Task: estimate the DFT-PBEsol result for Al-doped m-ZrO$_2$ (P21/c), 6.25 cat% Al, with 1.56% compensating O vacancies (clamped to the polar phase's (111) plane at +3% biaxial strain, in its own lowest orientation, one quasi-random Zr30Al2O63 cell) (remark: not checked against measurements).
Answer: shortest pseudocubic lattice parameter 4.983 Å, intermediate-length cell edge in the pseudocubic setting 5.142 Å and largest pseudocubic lattice parameter 5.311 Å

Task: estimate the r2SCAN+rVV10 result for non-polar orthorhombic HfO$_2$ (space group Pbcn) doped with 6.25 cat.% Ce (clamped to the polar phase's (111) plane at +3% biaxial strain, in its own lowest orientation, one quasi-random Hf30Ce2O64 cell) (remark: not checked against measurements).
Answer: shortest pseudocubic lattice parameter 5.043 Å, intermediate-length cell edge in the pseudocubic setting 5.232 Å and largest pseudocubic lattice parameter 5.569 Å

Q: What does DFT-PBEsol give for t-ZrO$_2$ (space group P42/nmc) with 6.25% Ge placed in adjacent cation planes in turn, the planes perpendicular to b of the polar phase (stress-free, Zr30Ge2O64 cell) (remark: not checked against measurements)?
A: The shortest pseudocubic lattice parameter is 5.063 Å, the intermediate-length cell edge in the pseudocubic setting is 5.064 Å and the largest pseudocubic lattice parameter is 5.146 Å.

Task: estimate the DFT (LDA) result for Sc-doped m-ZrO$_2$ (P21/c), 6.25 cat% Sc, with 1.56% compensating O vacancies (clamped to the polar phase's (001) plane at -1% biaxial strain, in its own lowest orientation, one quasi-random Zr30Sc2O63 cell) (remark: not checked against measurements).
Answer: shortest pseudocubic lattice parameter 4.965 Å, intermediate-length cell edge in the pseudocubic setting 5.149 Å and largest pseudocubic lattice parameter 5.284 Å

Task: estimate the DFT (r2SCAN) result for the antipolar Pbca phase of ZrO$_2$ with 12.5% cation-site Sc and 6.25% anion-site F substitution (stress-free, one quasi-random Zr28Sc4O60F4 cell) (remark: not checked against measurements).
Answer: shortest pseudocubic lattice parameter 5.042 Å, intermediate-length cell edge in the pseudocubic setting 5.107 Å and largest pseudocubic lattice parameter 5.261 Å

Q: What does DFT (LDA) give for (Lu,Ta)-codoped HfO$_2$ in the non-polar Pbcn phase, with Lu on 12.5% and Ta on 12.5% of cation sites (stress-free, one quasi-random Hf24Lu4Ta4O64 cell) (remark: not checked against measurements)?
A: The shortest pseudocubic lattice parameter is 4.886 Å, the intermediate-length cell edge in the pseudocubic setting is 5.155 Å and the largest pseudocubic lattice parameter is 5.649 Å.

Task: estimate the DFT (r2SCAN) result for Ce-doped monoclinic ZrO$_2$ (P21/c) with 12.5% of cation sites substituted (stress-free, one quasi-random Zr28Ce4O64 cell).
Answer: shortest pseudocubic lattice parameter 5.220 Å, intermediate-length cell edge in the pseudocubic setting 5.239 Å and largest pseudocubic lattice parameter 5.404 Å

Task: estimate the r2SCAN+rVV10 result for Gd-doped m-Hf$_{0.5}$Zr$_{0.5}$O$_2$ (P21/c), 18.8 cat% Gd, with 4.69% compensating O vacancies (stress-free, one quasi-random Hf13Zr13Gd6O61 cell) (remark: not checked against measurements).
Answer: shortest pseudocubic lattice parameter 5.200 Å, intermediate-length cell edge in the pseudocubic setting 5.228 Å and largest pseudocubic lattice parameter 5.338 Å

Task: estimate the DFT (r2SCAN) result for HfO$_2$:Al,Ti (Pbcn, cation fractions 6.25% Al and 3.12% Ti, compensating V_O on 1.56% of O sites) (stress-free, one quasi-random Hf29Al2TiO63 cell) (remark: not checked against measurements).
Answer: shortest pseudocubic lattice parameter 4.879 Å, intermediate-length cell edge in the pseudocubic setting 5.181 Å and largest pseudocubic lattice parameter 5.688 Å

Task: estimate the DFT (r2SCAN) result for the tetragonal (P42/nmc) phase of ZrO$_2$ doped with Gd on 6.25% of cation sites, with 1.56% of the O sites vacant for charge compensation (clamped to the polar phase's (001) plane at -3% biaxial strain, in its own lowest orientation, one quasi-random Zr30Gd2O63 cell) (remark: not checked against measurements).
Answer: shortest pseudocubic lattice parameter 4.946 Å, intermediate-length cell edge in the pseudocubic setting 5.133 Å and largest pseudocubic lattice parameter 5.262 Å

Q: What does hybrid DFT (HSE06) give for monoclinic ZrO$_2$ of space group P21/c doped with La at a 12.5% cation-site fraction and F at a 6.25% anion-site fraction (stress-free, one quasi-random Zr28La4O60F4 cell) (remark: not checked against measurements)?
A: The shortest pseudocubic lattice parameter is 5.240 Å, the intermediate-length cell edge in the pseudocubic setting is 5.258 Å and the largest pseudocubic lattice parameter is 5.408 Å.

Task: estimate the DFT (LDA) result for the tetragonal (P42/nmc) phase of Hf$_{0.5}$Zr$_{0.5}$O$_2$ doped with Cr on 6.25% of cation sites, with 1.56% of the O sites vacant for charge compensation (stress-free, one quasi-random Hf15Zr15Cr2O63 cell) (remark: not checked against measurements; the tetragonal cell is distorted, and is tetragonal only on average).
Answer: shortest pseudocubic lattice parameter 5.017 Å, intermediate-length cell edge in the pseudocubic setting 5.033 Å and largest pseudocubic lattice parameter 5.117 Å

Task: estimate the hybrid DFT (HSE06) result for Cd-doped m-Hf$_{0.5}$Zr$_{0.5}$O$_2$ (P21/c), 9.38 cat% Cd, with 4.69% compensating O vacancies (stress-free, one quasi-random Zr15Hf14Cd3O61 cell) (remark: not checked against measurements).
Answer: shortest pseudocubic lattice parameter 5.166 Å, intermediate-length cell edge in the pseudocubic setting 5.170 Å and largest pseudocubic lattice parameter 5.317 Å

Q: What does DFT (r2SCAN) give for Si-doped monoclinic HfO$_2$ (P21/c) with 3.12% of cation sites substituted (stress-free, one quasi-random Hf31SiO64 cell) (remark: not checked against measurements)?
A: The shortest pseudocubic lattice parameter is 5.105 Å, the intermediate-length cell edge in the pseudocubic setting is 5.149 Å and the largest pseudocubic lattice parameter is 5.318 Å.

Task: estimate the DFT (r2SCAN) result for the tetragonal (P42/nmc) phase of ZrO$_2$ doped with Be on 6.25% of cation sites, with 3.12% of the O sites vacant for charge compensation (stress-free, one quasi-random Zr30Be2O62 cell) (remark: not checked against measurements).
Answer: shortest pseudocubic lattice parameter 5.080 Å, intermediate-length cell edge in the pseudocubic setting 5.087 Å and largest pseudocubic lattice parameter 5.191 Å

Task: estimate the r2SCAN+rVV10 result for m-ZrO$_2$ (space group P21/c) with substitutional Y at 6.25% and Sc at 6.25% of cation sites plus charge-compensating vacancies at 3.12% of O sites (stress-free, one quasi-random Zr28Y2Sc2O62 cell) (remark: not checked against measurements).
Answer: shortest pseudocubic lattice parameter 5.171 Å, intermediate-length cell edge in the pseudocubic setting 5.209 Å and largest pseudocubic lattice parameter 5.319 Å

Task: estimate the r2SCAN+rVV10 result for non-polar orthorhombic (Pbcn) HfO2 with Gd on 3.12% of the cation sites and Nb on 3.12% of the cation sites (stress-free, one quasi-random Hf30GdNbO64 cell) (remark: not checked against measurements).
Answer: shortest pseudocubic lattice parameter 4.918 Å, intermediate-length cell edge in the pseudocubic setting 5.206 Å and largest pseudocubic lattice parameter 5.710 Å

Q: What does DFT-PBEsol give for the tetragonal (P42/nmc) phase of HfO$_2$ doped with La on 6.25% of cation sites, with 1.56% of the O sites vacant for charge compensation (clamped to the polar phase's (111) plane at -1% biaxial strain, in its own lowest orientation, one quasi-random Hf30La2O63 cell) (remark: not checked against measurements; the tetragonal cell is distorted, and is tetragonal only on average)?
A: The shortest pseudocubic lattice parameter is 5.099 Å, the intermediate-length cell edge in the pseudocubic setting is 5.107 Å and the largest pseudocubic lattice parameter is 5.143 Å.

Q: What does hybrid DFT (HSE06) give for Hf$_{0.5}$Zr$_{0.5}$O$_2$:Lu,Nb (12.5 and 12.5 cat%, respectively) in the monoclinic P21/c phase (stress-free, one quasi-random Hf12Zr12Lu4Nb4O64 cell) (remark: not checked against measurements)?
A: The shortest pseudocubic lattice parameter is 5.141 Å, the intermediate-length cell edge in the pseudocubic setting is 5.188 Å and the largest pseudocubic lattice parameter is 5.323 Å.

Task: estimate the hybrid DFT (HSE06) result for tetragonal HfO$_2$ in P42/nmc with Gd at 6.25% and Sc at 6.25% of the cation sites and O vacancies at 3.12% of the O sites for charge neutrality (stress-free, one quasi-random Hf28Gd2Sc2O62 cell) (remark: not checked against measurements; the tetragonal cell is distorted, and is tetragonal only on average).
Answer: shortest pseudocubic lattice parameter 5.107 Å, intermediate-length cell edge in the pseudocubic setting 5.110 Å and largest pseudocubic lattice parameter 5.143 Å

Q: What does DFT-PBEsol give for antipolar orthorhombic (Pbca) ZrO2 with Cr on 6.25% of the cation sites and compensating vacancies on 1.56% of the O sites (stress-free, one quasi-random Zr30Cr2O63 cell) (remark: not checked against measurements)?
A: The shortest pseudocubic lattice parameter is 5.020 Å, the intermediate-length cell edge in the pseudocubic setting is 5.057 Å and the largest pseudocubic lattice parameter is 5.220 Å.

Task: estimate the r2SCAN+rVV10 result for antipolar orthorhombic (Pbca) ZrO2 with Bi on 18.8% of the cation sites and compensating vacancies on 4.69% of the O sites (stress-free, one quasi-random Zr26Bi6O61 cell) (remark: not checked against measurements).
Answer: shortest pseudocubic lattice parameter 5.077 Å, intermediate-length cell edge in the pseudocubic setting 5.176 Å and largest pseudocubic lattice parameter 5.340 Å

Q: What does r2SCAN+rVV10 give for Mg-doped m-ZrO$_2$ (P21/c), 6.25 cat% Mg, with 3.12% compensating O vacancies (clamped to the polar phase's (001) plane at -2% biaxial strain, in its own lowest orientation, one quasi-random Zr30Mg2O62 cell) (remark: not checked against measurements)?
A: The shortest pseudocubic lattice parameter is 4.966 Å, the intermediate-length cell edge in the pseudocubic setting is 5.134 Å and the largest pseudocubic lattice parameter is 5.383 Å.

Task: estimate the DFT-PBEsol result for orthorhombic antipolar ZrO$_2$ (space group No. 61, Pbca) containing lanthanum on 3.12% and niobium on 3.12% of its cation sites (stress-free, one quasi-random Zr30LaNbO64 cell) (remark: not checked against measurements).
Answer: shortest pseudocubic lattice parameter 5.038 Å, intermediate-length cell edge in the pseudocubic setting 5.086 Å and largest pseudocubic lattice parameter 5.257 Å